Calculated properties

| Crystal | Space group | Case | Theory | Remark | Result |
|---|---|---|---|---|---|
| SrCaAl2Si2O8F2 | C2 | -0.75% biaxial strain in the (010) plane | PBEsol | - | calculated Eg 5.28 eV |
| Ga₄PAs₂Sb | No. 82 | -3% strain along the [110] axis, no transverse cell relaxation | r2SCAN | - | strain energy per atom 9.649 meV per atom; σ (uniaxial, tension positive) -4.512 GPa |
| Ta₂PtAl₃ | No. 166 | at the lattice parameters of Ta₂CoAl₃ | r2SCAN | - | calculated Eg 0.00 eV |
| In₂Al₃As₃Bi₂ | No. 44 | - | r2SCAN | without LO-TO splitting | highest optical phonon frequency at Γ 341 cm-1 |
| Sn₂HfTe₆ | No. 12 | - | rVV10 | - | enthalpy of formation -0.29 eV per atom |
| Ga₃AlP₂Sb₂ | No. 35 | - | r2SCAN | doubtful | CBM effective mass 0.17 m0 |
| CdZn2SSe2 | Cm | +1% uniaxial strain along [100] | PET-OMAD-S (machine-learned potential) | - | V/N 23.1 Å^3/atom |
| CdPbSeTe | No. 156 | - | r²SCAN+rVV10 | - | V/N 33.5 Å^3/atom |
| NaYIn2Br6 | R3 | - | mTASK | doubtful | hole effective mass (harmonic mean over directions) 4.125 m0 |
| Cd2Zn2Se3Te | Cm | - | optPBE-vdW | - | calculated smallest direct gap 0.687 eV |
| hexagonal PdTe | - | -2.25% [0001] uniaxial strain | HISS | without LO-TO splitting | highest optical phonon frequency at Γ 205 cm-1 |
| Cd2SnGeN4 | I-4 | - | HSE06 | - | lowest optical phonon frequency at Γ (imaginary shown as negative) 115.3 cm-1 |
| V₂NP | No. 194 | - | PET-OMAD-S (machine-learned potential) | - | V/N 10.6 Å^3/atom |
| V3PtN | Pm-3m | - | HSE06 | - | V/N 11.7 Å^3/atom |
| InB4P4Sb | I-4 | - | HSE06 | - | calculated Eg 1.70 eV |
| ZrV₂C₂ | No. 71 | - | PBEsol+DMFT | - | largest long-lived d-shell local moment in the paramagnetic state 0.107 μB; largest instantaneous d-shell magnetic moment 1.749 μB; m*/m_band 1.154 |
| InSb | No. 11 | - | PBEsol | - | electron-phonon coupling strength λ 1.298; average distance an electron travels between collisions at 300 K 4.489 nm |
| ZrTi₃Pd₂ | No. 38 | - | r2SCAN | - | V/N 17.0 Å^3/atom |
| Ca6TiO8 | Fm-3m | - | r2SCAN | - | CBM effective mass 1.61 m0 |
| Cd₄MgTe₅ | No. 160 | - | PET-MAD-S 1.6+D3(BJ) (machine-learned potential) | - | isotropic shear modulus μ (Hill approximation) 11.12 GPa; E_Hill 30.49 GPa; C11 58.23 GPa; C12 31.24 GPa; C13 28.44 GPa; C33 60.32 GPa |
| NbTiB₄ | No. 191 | - | r²SCAN+rVV10 | - | average DOS within approximately ±0.2 eV of the Fermi level 0.234 states/eV per atom; direction-averaged ωp 6.852 eV; in-plane Drude plasma frequency 6.871 eV; Drude plasma energy ħω_p along the c axis 6.815 eV; (ρλ)_avg over directions 8.788 10⁻¹⁶ Ω m²; basal-plane ρλ 8.749 10⁻¹⁶ Ω m² |
| Mg₃Cd₃Se₂Te₄ | No. 156 | (0001) plane strained biaxially by +1% | HSE06 | - | calculated smallest direct gap 1.775 eV |
| Ta₂W₃Ni | No. 166 | - | r2SCAN | - | ρ 16.73 g cm⁻³; average nearest-neighbor distance ⟨dNN⟩ 2.716 Å; cell parameter a 5.130 Å; lattice parameter c 12.70 Å; mean distance between the tungsten site and the 6 closest atoms 2.571 Å |
| Zn6Te5S | Cm | +1% biaxial strain in the (001) plane | M05-2X | - | calculated smallest direct gap 4.181 eV |